{"formula": "2H-WSe2", "sg": "P63/mmc", "case": "(v_Se + H_i) complex, 2H phase, experimental lattice constants, charge state +1, C_3v symmetry", "xc": "HSE06 hybrid DFT", "average distance between the defect H atom and 3 neighboring W atoms [Å]": 2.047}